1. Na3Ag3Bi2 (R-3m): GGA-PBEsol shear modulus (Hill average) 12.97 GPa, Young's modulus (Hill average) 33.66 GPa, elastic constant C11 55.21 GPa, elastic constant C12 21.05 GPa, elastic constant C13 13.81 GPa, elastic constant C33 44.62 GPa